DFT results

| Crystal | Symmetry | Case | measured | Theory | Remark | Result |
|---|---|---|---|---|---|---|
| Pd$_{4}$PtNiMg$_{6}$ | I4/mmm, tetragonal | +1.6% [001] uniaxial strain | - | MACE-MPA-0 (machine-learned potential) | doubtful: it relaxed to a cell whose proportions differ from the given one's by over 8%; without LO-TO splitting | ω$_{max}$(Γ) 281 cm^-1 |
| CoKO$_{2}$ | P4/nmm, tetragonal | - | - | DFT-r2SCAN | not the ground state | enthalpy of formation -1.43 eV/atom |
| Nb$_{2}$Si | I4/mcm, tetragonal | fixed Mo$_{2}$Si cell | - | PBEsol+DMFT | - | maximum long-time d-shell magnetic moment in the paramagnetic phase 0.078 μ_B; largest equal-time local magnetic moment of any d shell 1.720 μ_B; mass enhancement factor 1.086 |
| TaNb2W2Ti | Cmmm | - | - | DFT (LDA) | - | computed electronic band gap 0.00 eV |
| InNb$_{4}$C$_{2}$P | P$\bar{6}$m2, hexagonal | - | - | DFT-PBEsol | doubtful: the average over energy may be far from the value at the Fermi level itself, and can even change the other way | density of states within about 0.2 eV of the Fermi energy 0.422 states/eV per atom |
| AlBaLiSb$_{2}$ | I$\bar{4}$m2, tetragonal | - | - | MACE-MPA-0 (machine-learned potential) | - | elastic stiffness constant C$_{44}$ 14.99 GPa; ν (Hill average) 0.297; polycrystalline longitudinal sound velocity 3.326 km s⁻¹; transverse elastic wave velocity in the polycrystal 1.786 km s⁻¹; Debye temperature (elastic) 194.5 K |
| cinnabar-phase CdTe | - | +1% [1$\bar{1}$00] uniaxial strain | - | DFT-r2SCAN | - | energy relative to the unstrained structure 0.434 meV per atom; axial stress under uniaxial loading (tensile positive) 0.451 GPa |
| Sn$_{2}$GeSTe$_{2}$ | P3m1, trigonal | P = 2 GPa | - | DFT-r2SCAN | doubtful | κ$_{ph}$(300 K) perpendicular to the c axis 1.099 W/m-K |
| Ba$_{2}$SbBr | R$\bar{3}$m, rhombohedral | - | - | GLLB-SC | - | orientationally averaged effective hole mass (harmonic average) 0.804 mₑ |
| In$_{3}$B$_{2}$P$_{3}$As$_{2}$ | Imm2, orthorhombic | - | - | DFT-r2SCAN | - | mean atomic volume 20.4 Å3/atom |
| MgB2F8 | C2/m | - | - | r2SCAN+D3(BJ) | - | enthalpy of formation -3.30 eV/atom |
| Sc$_{4}$GeO$_{8}$ | C2/m, monoclinic | - | - | DFT (LDA) | doubtful: it includes the strain energy of another functional's geometry | enthalpy of formation -3.55 eV/atom |
| Ga$_{2}$Au$_{2}$Se$_{3}$Te | R3m, rhombohedral | - | - | HSE06+D3(BJ) | - | computed electronic band gap 0.00 eV |
| SnGe$_{2}$SiSe$_{8}$ | P$\bar{4}$, tetragonal | - | - | DFT-r2SCAN | - | mean atomic volume 28.9 Å3/atom |
| Ca2SnF8 | C2/m | - | - | DFT-HSE06 | - | computed electronic band gap 7.17 eV |
| PtV$_{5}$ | Cmmm, orthorhombic | - | - | DFT-r2SCAN | - | mean atomic volume 13.4 Å3/atom |
| CsHO | Cmc21 | on the lattice of FrHO | - | DFT-PBEsol | without LO-TO splitting | ω$_{max}$(Γ) 3365 cm^-1 |
| PbInIr$_{2}$ | P4/mmm, tetragonal | - | - | vdW-DF-cx | - | density of states within about 0.2 eV of the Fermi energy 0.416 states/eV per atom; average electron speed at the Fermi level 6.239 10⁵ m/s; modulus of rigidity (Hill average) 47.30 GPa; Hill Young's modulus E$_{H}$ 129.9 GPa; elastic stiffness constant C$_{11}$ 243.3 GPa; elastic stiffness constant C$_{12}$ 107.2 GPa |
| HgTi | P4/nmm, tetragonal | - | - | HISS | - | minimum optical phonon frequency ω$_{min}$ at the Γ point (imaginary modes negative) 42.52 cm^-1 |
| Rb2PdSeS | C2/m | - | - | AM05 | doubtful | CBM effective mass 0.66 mₑ |
| c-BN | - | - | band gap 6.4 eV (zincblende, 300 K) | QSGW | - | computed electronic band gap 6.75 eV |
| NaLiSrBr4 | #8 | - | - | WC | - | mean atomic volume 30.8 Å3/atom |
| SnO | Pmn2$_{1}$, orthorhombic | [100], [010] shear strain component = +1.5% | unstrained SnO (P4/nmm): smallest direct gap 2.5 eV | DFT-HSE06 | - | computed direct band gap 2.756 eV |
| Pb$_{2}$SnIn$_{3}$Sb$_{3}$ | R3, rhombohedral | - | - | MACE-MPA-0 (machine-learned potential) | - | enthalpy of formation 0.01 eV/atom |